Q: What does DFT-r2SCAN give for Rh2SrSi (#59)?
A: The maximum ρλ over the transport axes is 49.8 ×10⁻¹⁶ Ω m².

Task: estimate the r2SCAN+rVV10 result for Sn2CuMgAs4 (#82).
Answer: occupation n_3d per Cu atom 9.7, copper 3d band centre (filled states only, Fermi level at zero) -2.61 eV, occupation n_5s per Sn atom 1.3, tin 5s band centre (filled states only, Fermi level at zero) -7.70 eV, occupation n_5p per Sn atom 2.2 and occupation n_4s per As atom 1.7

Task: estimate the r2SCAN+rVV10 result for C10H7N3 (#2).
Answer: calculated smallest direct band-gap energy Eg,dir 2.60 eV

Task: estimate the DFT-HSE06 result for xenotime TbPO4 (remark: 4f levels left out).
Answer: calculated Eg 7.9 eV

Q: What does DFT-r2SCAN give for Ir3Ge4 (#62)?
A: The maximum ρλ over the transport axes is 110 ×10⁻¹⁶ Ω m².

Task: estimate the DFT-r2SCAN result for CaSc3B4O12 (#155).
Answer: magnetisation μ0M 0.053 T and spin polarization at the Fermi level -98 %

Task: estimate the DFT-r2SCAN result for FePrSi2 (#63) (remark: With all its spins parallel, the crystal lies 9.0 meV per spin above this order in r2SCAN, which is far less than in the model. So its spins don't follow the model, and none of these values can be relied on).
Answer: Curie–Weiss temperature excluding 4f moments -498 K

Task: estimate the r2SCAN+rVV10 result for C16H14Cl2N2 (P-1).
Answer: electron effective mass 3.40 m0

Q: What does DFT-r2SCAN give for Rh2LaSrN2 (#115)?
A: The G is 48.5 GPa, the tensile modulus is 128 GPa, the Poisson's ratio (μ) is 0.32, the mass per unit volume is 6.99 g cm⁻³, the bulk modulus is 111 GPa and the A^U is 2.3.

Task: estimate the r2SCAN+rVV10 result for GdRb3I4Br2 (#5).
Answer: effective valence band density of states (300 K) 3.2e+20 cm^-3, E(VB) − E(VB−1) in the spin channel of the valence-band maximum 0.05 eV and depth of the opposite-spin valence-band top below the VBM 0.03 eV

Task: estimate the DFT-r2SCAN result for Ga2ZnNi5 (#65).
Answer: mean Bader charge on nickel atoms -0.21 e, mean Bader charge on zinc atoms 0.23 e and mean Bader charge on gallium atoms 0.40 e

Task: estimate the DFT-r2SCAN result for PtScSi (#189).
Answer: Sc 3d partial density of states at the Fermi level per eV per Sc atom 0.52, Pt 5d partial density of states at the Fermi level per eV per Pt atom 0.28 and Si 3p partial density of states at the Fermi level per eV per Si atom 0.25

Q: What does r2SCAN+rVV10 give for HfAg3Br8 (#21)?
A: The total spin moment M_spin with spin–orbit coupling (SOC) is 0.26 μB per formula unit.

Q: What does r2SCAN+rVV10 give for InAl2Sb3 (Cc)?
A: The energy separation between the two highest valence bands is 0.00 eV.

Task: estimate the DFT-r2SCAN result for V6Ge2P (#189).
Answer: magnetisation μ0M 0.13 T and spin polarization at the Fermi level -14 %

Task: estimate the r2SCAN+rVV10 shifted to the HSE06 gap result for Na3CeAc2Se6 (C2/m).
Answer: n∞ 2.11, high-frequency dielectric constant 4.44, refractive index at 589 nm 2.17, long-wavelength Δn 0.087, refractive-index anisotropy at 589 nm 0.098 and Abbe coefficient 25